low quartz (silica), +0.5% biaxial strain in the (0001) plane / LAK / electron band mass 0.49 m₀; vs lab value: SiO2 (amorphous): electron mass = 0.5 m_e (film, tunnelling effective mass, thermally grown thin oxide, Fowler-Nordheim tunnelling)
aluminum arsenate (I-4, tetragonal), -1.6% biaxial strain in the (001) plane / DFT-PBE / electron band mass 0.63 m₀